Simulation summary

Task: estimate the HSE06 result for Ca2Si5N8 (space group Cc, #9).
Answer: calculated minimum direct band gap 4.88 eV and calculated band gap with SOC 4.67 eV
Experimentally, it has an optical gap of 4.44 eV (monoclinic).

Q: What does HSE06 give for PbNpBr6 (space group R-3, #148)?
A: The calculated minimum direct band gap is 2.71 eV.

Task: estimate the HSE06 result for La10S19 (space group P42/n, #86).
Answer: calculated minimum direct band gap 1.39 eV and calculated band gap with SOC 1.39 eV

Task: estimate the HSE06 result for NaPbMnCl6 (space group C2).
Answer: calculated minimum direct band gap 1.48 eV and calculated band gap with SOC 1.33 eV

Task: estimate the HSE06 result for LaMoF6 (space group C2/m, #12).
Answer: calculated minimum direct band gap 4.61 eV

Task: estimate the HSE06 result for Y2MnO2Se2 (space group C2/m).
Answer: calculated minimum direct band gap 2.88 eV

Task: estimate the r2SCAN result for Na4Lu(CO3)3F (space group Cc, #9).
Answer: calculated minimum direct band gap 5.36 eV

Q: What does HSE06 give for K2BaCeS4 (space group Imma)?
A: The calculated minimum direct band gap is 2.00 eV, the calculated band gap with SOC is 1.89 eV and the calculated direct band gap with SOC is 1.89 eV.